DFT results

trigonal Sn<sub>5</sub>Ge<sub>7</sub> in P3, indium-on-germanium substitution (next to 4 Sn), on 1 of 21 sublattice sites / DFT-HSE06 / energy of substitution: 0.71 eV
rhombohedral InSbO<sub>3</sub> in R3m, lead-on-antimony substitution, on 1 of 7 sublattice sites / DFT-PBEsol / energy of substitution: 2.04 eV
monoclinic ordered AlP<sub>0.2</sub>Sb<sub>0.8</sub> in Cm, germanium-on-phosphorus substitution, on 1 of 5 sublattice sites / DFT-r2SCAN (remark: doubtful) / energy of substitution: 1.68 eV
trigonal Hg<sub>2</sub>ZnTe<sub>3</sub> in P3m1, indium-on-mercury substitution (site 1 of 2), on 1 of 8 sublattice sites / DFT-PBEsol / energy of substitution: 0.17 eV
trigonal Ti<sub>6</sub>O in P-31c, carbon-on-oxygen substitution, on 1 of 6 sublattice sites / DFT-r2SCAN / energy of substitution: 4.18 eV
monoclinic ordered In<sub>0.5</sub>Ga<sub>0.5</sub>P<sub>0.375</sub>As<sub>0.625</sub> in Pm, carbon-on-arsenic substitution (site 3 of 5), on 1 of 10 sublattice sites / MACE-MPA-0 (machine-learned potential) / energy of substitution: 2.55 eV
tetragonal V<sub>2</sub>Se in P4/nmm, bromine-on-selenium substitution, on 1 of 8 sublattice sites / r²SCAN+rVV10 / energy of substitution: 0.81 eV
Na5InS4 in P21/m, Zn substituting for In, 1 in 4 / MACE-MPA-0 (machine-learned potential) / energy of substitution: 0.52 eV
rhombohedral Ti<sub>3</sub>AlC in R-3m, rhenium-on-aluminum substitution, on 1 of 7 sublattice sites / DFT-r2SCAN / energy of substitution: 0.87 eV
Mg5ZnIn2 in C2/m, Pb substituting for In, 1 in 8 / DFT-HSE06 (remark: doubtful: it includes the strain energy of another functional's geometry) / energy of substitution: 0.15 eV
CuAu-ordered copper indium disulfide, manganese-on-copper substitution, on 1 of 8 sublattice sites / MACE-MPA-0 (machine-learned potential) / energy of substitution: -0.05 eV
tetragonal FeIr<sub>2</sub>Pt in I-4m2, cobalt-on-iron substitution, on 1 of 8 sublattice sites / PET-OMat-S (machine-learned potential) / energy of substitution: 0.28 eV
triclinic La<sub>3</sub>Ag<sub>3</sub>In in P-1, lead-on-silver substitution (next to 1 Ag, 1 In and 7 La), on 1 of 12 sublattice sites / DFT-r2SCAN / energy of substitution: -1.03 eV
2H-tantalum(IV) selenide, tin-on-tantalum substitution, on 1 of 8 sublattice sites / DFT (LDA) (remark: doubtful: it includes the strain energy of another functional's geometry) / energy of substitution: 3.35 eV
cubic Pd<sub>3</sub>In in Pm-3m, chromium-on-indium substitution, on 1 of 8 sublattice sites / DFT-PBEsol / energy of substitution: 1.54 eV
trigonal ordered Cd<sub>0.625</sub>Zn<sub>0.375</sub>S in P3m1, indium-on-cadmium substitution (site 2 of 5), on 1 of 15 sublattice sites / r²SCAN+D3(BJ)+SOC / energy of substitution: 1.12 eV
cubic K<sub>2</sub>NaIrH<sub>6</sub> in Fm-3m, titanium-on-iridium substitution, on 1 of 4 sublattice sites / DFT-PBEsol / energy of substitution: 2.32 eV
Hf<sub>2</sub>TaSSe<sub>5</sub>, niobium-on-tantalum substitution in a sheet, on 1 of 5 sublattice sites / PET-OMat-S (machine-learned potential) (remark: doubtful: the cells may differ in a second way, such as a distortion that only some of them made, so their differences needn't come from the stated change) / energy of substitution: -0.12 eV
Sr2PdAg in P4/mmm, La substituting for Sr, 1 in 16 / DFT-r2SCAN / energy of substitution: -0.33 eV
YRu4P12 in Im-3, Sb substituting for P, 1 in 24 / rVV10 (remark: doubtful: it includes the strain energy of another functional's geometry) / energy of substitution: 1.31 eV
trigonal Mo<sub>2</sub>VSe<sub>2</sub>Te<sub>4</sub> in P3m1, bismuth-on-selenium substitution (site 1 of 2), on 1 of 8 sublattice sites / TM (remark: doubtful: it includes the strain energy of another functional's geometry) / energy of substitution: 1.82 eV
NaN3 in R-3m, C substituting for N (4-fold site), 1 in 39 / DFT-r2SCAN / energy of substitution: 2.81 eV
monoclinic SnWO<sub>5</sub> in C2, bismuth-on-tin substitution, on 1 of 4 sublattice sites / WC (remark: doubtful: it includes the strain energy of another functional's geometry) / energy of substitution: 2.48 eV
trigonal Ni<sub>4</sub>Ag<sub>3</sub>In<sub>3</sub> in P-3m1, gallium-on-indium substitution (11-fold site), on 1 of 9 sublattice sites / DFT-PBEsol / energy of substitution: -0.05 eV